r2SCAN run on Li4TiSnN4 (space group C2/m) (remark: doubtful: the cell and its end members may not have kept one structure) finished: formation energy referenced to the P3̄m1 phases of Li₂TiN₂ and Li₂SnN₂ = 58.17 meV per atom